Calculations on HfCl₄ on the (0001) surface of low quartz, α-SiO₂, with 9.7 F per nm² (not dissociated, surface concentration 0.70E14 cm-2) with rev-vdW-DF2//r2SCAN+rVV10 (remark: not checked against measurements) yield an adsorption energy, defined as E(adsorbate/surface) − E(surface) − E(free adsorbate) of -0.31 eV.